r²SCAN run on Co4 Ga1 Ge1 Zn2 (space group R-3m), (11-20)-oriented surface finished: r²SCAN adsorption energy of H = -0.62 eV, r²SCAN adsorption energy of N = -0.23 eV, E_ads(H) − E_ads(N) (r2SCAN) = -0.39 eV
r²SCAN run on RhAlGe (space group P21/m), (100) surface finished: r²SCAN adsorption energy of H = -0.131 eV, r2SCAN E_ad(CO) = -0.73 eV, atomic hydrogen adsorption energy minus CO adsorption energy from the r²SCAN meta-GGA = 0.60 eV
r²SCAN run on Mn3Pd7 (space group C2/m), (510) surface finished: r²SCAN adsorption energy of H = -0.53 eV, r²SCAN adsorption energy of S = -1.487 eV, E_ads(H) − E_ads(S) (r2SCAN) = 0.96 eV
r²SCAN run on Hf1 Pd5 Si1 (space group P4/mmm) finished: r²SCAN adsorption energy of H = -0.43 eV, r²SCAN adsorption energy of O = -0.01 eV, E_ads(H) − E_ads(O) (r2SCAN) = -0.42 eV